Calculated properties

DD-r²SCANH predicts that CoAl3O6 in R3 has a calculated bandgap of 6.05 eV.

r²SCAN gives Mg16Cr3S19 in R-3m a mean atomic volume of 17.3 Å3/atom.

r²SCAN predicts that KBe2AlO4 in P-3m1 has an elastic shear modulus of 119 GPa and a Young's modulus of elasticity of 289 GPa.

r²SCAN+rVV10 predicts that CaP3NOF18 in P1 has a D_calc of 2.52 g/cm^3 and a cohesive energy (E_coh) of 4.27 eV/atom.

r²SCAN+D4 gives 2H-molybdenum disulfide in P63/mmc a B_0 of 53 GPa. When it is measured, the bulk modulus is 53.4 GPa.

r²SCAN predicts that the (111) surface of TiPt2Zn in Fm-3m has an electron work function of 4.81 eV.

r²SCAN gives the (111) indium monotelluride surface in Fm-3m an E_surf of 0.25 J m⁻².

r²SCAN+rVV10 gives the (101) surface of Sb2TeS2 in Pnma (remark: perhaps lowered by a distortion) an E_surf of 0.18 J m⁻².

r²SCAN+rVV10 gives CsTaTe3 in P63/mmc a net magnetization of 0.00 μB/atom.

Boltzmann equation in r²SCAN+rVV10 predicts that AuAlSnTe4 in Imma has a Wigner coherence term as a fraction of the total lattice thermal conductivity at 300 K (r2SCAN, Boltzmann transport) of 18.68 % and a r2SCAN Boltzmann-equation mean phonon linewidth relative to frequency at 300 K of 4.89 %.

r²SCAN gives Tl2Ba2Bi2Mg11F34 in P-1 a formation enthalpy of -3.52 eV/atom.

an independent-particle absorption spectrum (r²SCAN, shifted to HSE06's gap) gives La3InSiTe7 in P63 a calculated optical absorption edge minus bandgap of 0.25 eV, a Δn at 589 nm of 0.088 and a refractive index n (λ = 589 nm) of 3.97.

r²SCAN predicts that AuHgCd2 in I4/mmm has a signed spin polarisation of the current (majority +, minority −) of 0.00 %, a lowest Drude plasma frequency in any crystal direction of 8.59 eV, a maximum directional plasma frequency ω_p,max of 8.68 eV, a resistivity scaling figure of merit ρ_0 × λ of 10.0 10⁻¹⁶ Ω m², a resistivity–mean free path product along the most favorable axis of 9.8 10⁻¹⁶ Ω m² and a worst-axis ρλ product of 10.1 10⁻¹⁶ Ω m².

AMSET without the carriers' screening of phonons (r²SCAN's bands fitted to HSE06's, with spin-orbit coupling) gives indium monosulfide in P63/mmc (temperature: 900, bands: hse06, carriers: holes, doping: 19) an AMSET hole drift mobility at T = 900 K of 8 cm² V⁻¹ s⁻¹, a hole drift mobility along the second-best axis at T = 900 K from AMSET of 3 cm² V⁻¹ s⁻¹, a Fröhlich scattering fraction for holes in the impurity-free crystal at 900 K of 86 %, an inverse hole lifetime due to polar phonons in the impurity-free crystal at 900 K of 252.5 per ps, a hole drift mobility μ computed using AMSET at a carrier density of 10¹⁹ cm⁻³ and 900 K of 7 cm² V⁻¹ s⁻¹ and an AMSET electrical conductivity at 900 K for a hole concentration of 10¹⁹ cm⁻³ of 11 S/cm.

r²SCAN+rVV10, for the best-conducting or the mean polarisation gives In4Se2S3 in C2/m an E_pl of the lowest plasmon mode (best-conducting or average polarization) of 1.71 eV.

HSE06, with r²SCAN's spin-orbit correction predicts that wurtzite magnesium telluride in P63mc (wavelength: 355, thickness: 2000, diameter: 50, bias: 3, gap: HSE06, bands: semilocal) has a calculated energy gap of the photodiode's absorbing layer of 3.32 eV.